Computed values

Compound & Symmetry & System & Method & Result & experimental value \\
\hline
wurtzite AlAs & P63mc & - & DFT-LDA & conduction-band effective mass 0.29 m₀ & AlAs (F-43m): electron mass 0.34 m_e (300 K, density-of-states, per valley) \\
CuAu-type In0.5Ga0.5As & - & -1.5% equibiaxial strain in (001) & revPBE & lowest optical phonon frequency at Γ (imaginary shown as negative) 59.26 cm^-1 & - \\
MnFeAlSb & P21 & ε_[001] = -3%, uniaxial & SevenNet-0 (machine-learned potential) & mean atomic volume 15 Å³ per atom & - \\
ordered Zr0.8Hf0.2O2 & R-3m & +2% equibiaxial strain in (0001) & DFT (PBEsol) & strain along the (0001) plane normal -2.344 % & - \\
ZrSn3S8 & - & atomically thin sheet & r2SCAN meta-GGA & IP 7.0 eV & - \\
ordered MgSn0.5Ge0.5O3 & R3 & - & DFT-LDA & conduction-band effective mass 0.33 m₀ & - \\
ZrCo6Ge6 & P6/mmm & +1% equibiaxial strain in (0001) & DFT (PBE) & strain along the (0001) plane normal -0.533 % & - \\
ordered LiCl0.25I0.75 & P3m1 & - & PBE+D3(BJ) & crystal density 3.331 g cm⁻³; mean nearest-neighbour (NN) spacing 2.567 angstrom; unit cell dimension a 4.401 angstrom; length of lattice vector c 13.19 angstrom; mean distance d_avg of the 7 nearest atoms from the Li site 2.909 angstrom & - \\